Q: What does DFT (r2SCAN) give for YCoC (space group P4$_2$/mmc)?
A: The B$_0$ is 136 GPa.

Task: estimate the the Bethe-Salpeter equation (on r2SCAN's bands, from G0W0's gap) result for parascandolaite (KMgF$_3$) (gap: G0W0).
Answer: calculated energy of the lowest optically active exciton (with E$_g$ from G0W0) 11.13 eV

Q: What does r2SCAN+rVV10 give for AgInTe$_2$ (space group I$\bar{4}$2d)?
A: The density is 5.93 g/cm3, the energy relative to competing phases is -20 meV atom⁻¹ and the atomization energy per atom is 3.03 eV atom⁻¹.
Experiment gives it a density of 6.12 g/cm³ (chalcopyrite, X-ray) and a cohesive energy of 2.68 eV per atom (mass spectrometry).

Task: estimate the DFT (r2SCAN) result for the (210) surface of C15 HfCo2 (space group Fd-3m).
Answer: surface energy γ 2.6 J/m^2

Q: What does DFT (r2SCAN) give for LiBaP (space group P6$_3$/mmc)?
A: The shear modulus is 31 GPa and the modulus of elasticity in tension is 75 GPa.

Task: estimate the DFT (r2SCAN) result for a (30$\bar{3}$1)-oriented surface of α2-Ti$_3$Al.
Answer: surface energy γ 2.2 J/m^2

Task: estimate the r2SCAN+U+rVV10 result for CuTiF6 (space group P-1).
Answer: volume 12 Å³/atom

Task: estimate the hybrid DFT (HSE06) result for sulvanite Cu3VS4 (space group P-43m).
Answer: calculated lowest direct bandgap 2.37 eV